Formula & Case & Method & Remark & Result \\
\hline
hydroxylated monoclinic HfO2(001), with 7.6 bridging OH per nm² & C atom (in C9H21O3Ti; bonded to 3 H and C; one of 6 alike) of the adsorbed product of the step O-H* + Ti(OiPr)4 → O-Ti(OiPr)3* + iPrOH, coverage 0.95 per nm² & r2SCAN on r2SCAN+rVV10 geometries & the product may have lower forms & C Bader charge (ground state) -0.02 e; final-state Bader charge of C, including the core-hole charge -1.13 e; increase in the adsorbate's Bader electron population with the core hole (an overestimate of the charge transfer) 0.12; spread of the C 1s initial-state shifts across like atoms (highest minus lowest) 0.42 eV \\
AlN, layered hexagonal, buckling suppressed by constraint, cation-site dopants In (4.17%) and Gd (4.17%) & unstressed, disorder represented by a single Al44In2Gd2N48 quasirandom cell & HSE06 on r2SCAN+rVV10 geometries & not checked against measurements & E − E_wz 246.3 meV per formula unit \\
Sb adatom on Al(111) & - & r2SCAN+rVV10 & this method missed its lab check on barriers & adatom migration barrier for hopping in the most favourable direction 0.214 eV \\
solid Fe(C5Me5)(C4H4N) (C4H4N has SMILES c1cc[n-]c1) & ordered representation of a disordered molecular crystal, in space group P21/c, primitive cell containing 4 formula units & rev-vdW-DF2 & this method missed its lab check on differences between like compounds; probably too high, as the crystal has no thermal expansion or disorder & sublimation entropy ΔS_sub at 298 K and 1 bar 211 J/(mol K) \\